Calculated properties

Within DFT-LDA, C15 Au₂Pb (-0.5% isotropic strain within the (001) plane) (remark: without LO-TO splitting) is found to have a highest-frequency Γ mode without LO–TO splitting of 221 cm^-1.
Within PET-OMat-S (machine-learned potential), Fe₃Mn₂ (space group No. 139) (remark: without LO-TO splitting) is found to have a highest-frequency Γ mode without LO–TO splitting of 290 cm^-1.
Within PET-MAD-S 1.6 (machine-learned potential), SrMgPd₂Zn (space group No. 119) (remark: without LO-TO splitting) is found to have a highest-frequency Γ mode without LO–TO splitting of 266 cm^-1.
Within SevenNet-0 (machine-learned potential), TaW₆Cu (space group No. 123) (remark: without LO-TO splitting) is found to have a highest-frequency Γ mode without LO–TO splitting of 184 cm^-1.
Within DFT-LDA, NiAs-type TiSe (space group P63/mmc) (remark: without LO-TO splitting) is found to have a highest-frequency Γ mode without LO–TO splitting of 284 cm^-1.
Within PET-OMat-S (machine-learned potential), Ga₈N₄P₂SbAs (space group No. 8) (remark: without LO-TO splitting) is found to have a highest-frequency Γ mode without LO–TO splitting of 571 cm^-1.
Within EAM (force field), B2 W₀.₅Mo₀.₅ (space group No. 221) (+1% isotropic strain within the (001) plane) (remark: without LO-TO splitting) is found to have a highest-frequency Γ mode without LO–TO splitting of 192 cm^-1.
Within DFT (PBEsol), Ba₂Pd₄AuSb₃ (space group No. 115) (remark: without LO-TO splitting) is found to have a highest-frequency Γ mode without LO–TO splitting of 179 cm^-1.
Ti₄FeNi₃ (space group No. 123) was studied in EAM (force field) (remark: without LO-TO splitting), where its highest-frequency Γ mode without LO–TO splitting equals 267 cm^-1.
Within DFT (PBEsol), Li2TlAsS4 (space group I-42m) (remark: without LO-TO splitting) is found to have a highest-frequency Γ mode without LO–TO splitting of 394 cm^-1.
Pd₂Fe₂Co₃ (space group No. 160) was studied in SevenNet-0 (machine-learned potential) (remark: without LO-TO splitting), where its highest-frequency Γ mode without LO–TO splitting equals 342 cm^-1.
Within DFT (PBEsol), HfMo₅ (space group No. 65) (remark: without LO-TO splitting) is found to have a highest-frequency Γ mode without LO–TO splitting of 264 cm^-1.
Ba₄SiI₄ (space group No. 12) was studied in PET-MAD-S 1.6 (machine-learned potential) (remark: without LO-TO splitting), where its highest-frequency Γ mode without LO–TO splitting equals 212 cm^-1.
Within SevenNet-l3i5 (machine-learned potential), Mg₂AgAl (space group No. 194) (remark: without LO-TO splitting) is found to have a highest-frequency Γ mode without LO–TO splitting of 275 cm^-1.
Hf₄Fe₃Rh (space group No. 123) was studied in MACE-MPA-0 (machine-learned potential) (remark: without LO-TO splitting), where its highest-frequency Γ mode without LO–TO splitting equals 225 cm^-1.
Within HSE06 hybrid DFT, TaNbIr (space group No. 69) (remark: without LO-TO splitting) is found to have a highest-frequency Γ mode without LO–TO splitting of 249 cm^-1.